Computed values

rev-vdW-DF2 predicts that bond scission in SiI₂* yielding SiI* + I* on Si-terminated NbSi₂(10-12) after adsorption of an additional 15.6 Si atoms nm⁻² (periodic surface cell of 1.53 square nanometres) (remark: the layer has a lower arrangement that the search missed; the surface itself rearranges; the layer is metastable) has an I–Si distance in the transition state, breaking bond of 3.08 Å, a ν_imag of the transition state (magnitude, slab frozen) of 110 cm^-1, a net Bader charge on the adsorbate in the activated complex of -0.38 e and a ZPE correction to the forward barrier of -0.01 eV.